Compound; Symmetry; Case; measured; Theory; Remark; Result
Cr3Si-type AlMo3; -; Pd on the Al site, 1 in 8; -; r²SCAN+SOC; -; density of states within about 0.4 eV of the Fermi level 0.486 states/eV per atom
Au14AgAl; P4/mmm; neutral Au vacancy (site 4 of 5), 32-atom cell, from the pure elements; -; r²SCAN; -; defect formation energy 0.42 eV
MnCrCo2Ge2; C2/m; -; -; PBEsol; -; volume 11.8 Å³ per atom
Cl6FeFr2Na; Fm-3m, #225; -; -; r²SCAN; doubtful; hole mass (harmonic mean over directions) 2.166 m_e
AgAl; Fd-3m, #227; In on the Al site, 1 in 16; -; AM05; -; density of states within about 0.4 eV of the Fermi level 0.354 states/eV per atom
B3 ClLi; -; (110) face, 15.4 Å film; bulk ClLi (NaCl structure, Fm-3m): band gap = 9.4 eV; HSE06; -; calculated band gap 7.20 eV
CdS3SeZn3; P3m1, #156; neutral Zn on the Cd site (next to 4 S), 48-atom cell, from the pure elements; -; LDA; doubtful: it includes the strain energy of another functional's geometry; defect formation energy -0.48 eV
Lu2MgNi9; R3m, #160; -; -; SevenNet-0 (machine-learned potential); -; energy of formation -0.41 eV per atom
Al3As4In2P; I-4m2, #119; neutral In on the Al site (next to 4 As), 30-atom cell, from the pure elements; -; r²SCAN; -; defect formation energy 0.55 eV
HfMoSi6Ti; P2, #3; neutral Mo on the Hf site, 36-atom cell, from the pure elements; -; PBEsol; -; defect formation energy 0.00 eV
AlClH4Na2O4; P4/nmm, #129; -; -; evGW0@r²SCAN; -; "calculated widest gap near the Fermi level 8.205 eV; calculated gap between filled and empty levels 8.205 eV"
BaO6PbRu2; P3m1, #156; -; -; r²SCAN; -; energy of formation -1.57 eV per atom
InN6Sc2Y3; C2/m, #12; -; -; PBEsol; -; bulk modulus 180 GPa
TiCu2Al; Fm-3m; Ge substituting for Ti, 1 in 8; -; HSE06; -; density of states within about 0.4 eV of the Fermi level 0.267 states/eV per atom
Mg3Sr4; -; (110)-oriented slab, about 9 Å thick, with Zn for the outermost Mg; -; LDA; -; work function 1.38 eV
AsIn2Sb; Pmc21, #26; -; -; r²SCAN; -; "lattice constant a 4.466 Å; lattice constant b 7.737 Å; lattice constant c 7.351 Å; density 5.574 g/cm³; mean distance to the nearest neighbour 2.697 Å; mean distance from As to its 4 nearest neighbours 2.667 Å"